{"compound": "HfSi2", "space_group": "#15", "system": "gallium-on-silicon substitution (GaSi) (next to 4 Hf and 4 Si), 1 in every 20 substituted", "method": "DFT-HSE06", "substitution energy E_sub [eV]": -0.11}
{"compound": "ordered Sr0.5Ca0.5Ni2Sn", "space_group": "#187", "system": "gallium-on-tin substitution (GaSn), 1 in every 8 substituted", "method": "DFT-PBEsol", "DOS within ~0.4 eV of EF [states/eV per atom]": 0.660}
{"compound": "Li3Al2GaS6", "space_group": "#8", "method": "SevenNet-l3i5 (machine-learned potential)", "average volume per atom [Å3/atom]": 17.9}
{"compound": "P-Ti3AlC", "system": "scandium-on-titanium substitution (ScTi), 1 in every 24 substituted", "method": "r²SCAN+D3(BJ)", "substitution energy E_sub [eV]": 0.22}
{"compound": "Na5NpO6", "space_group": "#12", "system": "neutral sodium monovacancy (VNa) (site 2 of 3), 36 atoms/cell", "method": "TASK", "total spin magnetic moment of the cell [μ_B]": 0.991, "maximum atom-resolved spin moment [μ_B]": 0.096}
{"compound": "Y3ScAl4O12", "space_group": "#6", "method": "DFT-r2SCAN", "average volume per atom [Å3/atom]": 10.0}
{"compound": "TiAu9 (010)", "space_group": "#12", "system": "6.0-Å-thick slab", "method": "HSEsol", "E_vac − EF [eV]": 4.98}
{"compound": "TiTaNbRu3", "space_group": "P4mm", "method": "PET-MAD-S 1.6 (machine-learned potential)", "bulk modulus B [GPa]": 180}
{"compound": "Co3PdNi2 (11-20)", "space_group": "#156", "system": "5.1-Å-thick slab", "method": "DFT-HSE06", "net magnetic moment μ [μB/atom]": 1.40}
{"compound": "Zr5TaZn4 (110)", "space_group": "#123", "system": "7.1-Å-thick slab", "method": "r²SCAN+D3(BJ)", "surface energy σ [J/m^2]": 2.13}
{"compound": "La6AlSb2", "space_group": "#189", "method": "r²SCAN+D3(BJ)", "theoretical bandgap [eV]": 0.00}
{"compound": "ordered In0.5Ga0.5AlO3 (001)", "space_group": "#15", "system": "7.8-Å-thick slab", "method": "DFT-HSE06", "valence band maximum below the vacuum level [eV]": 7.61}
{"compound": "Si6C5Ge", "space_group": "Pm", "system": "neutral C vacancy (site 3 of 5), 24-atom cell, from the pure elements", "method": "SevenNet-l3i5 (machine-learned potential)", "formation energy [eV]": 2.52}
{"compound": "Ir3Al4", "space_group": "#166", "system": "neutral aluminum monovacancy (VAl) (13-fold site), 28 atoms/cell", "method": "DFT-PBEsol", "DOS within ~0.4 eV of EF [states/eV per atom]": 0.423}
{"compound": "GeTe (100)", "space_group": "#83", "system": "11.1-Å-thick slab", "method": "HISS", "conduction band minimum below the vacuum level [eV]": 4.05, "measured": "GeTe (R3m): electron affinity 4.2 eV (2e+20 carriers per cm³, from Al-Al2O3-GeTe junction, tunnelling)"}
{"compound": "NbPtCu2Ni2", "space_group": "#44", "method": "DFT-r2SCAN", "mean interatomic distance between nickel and its 6 nearest neighbouring atoms [Å]": 2.370}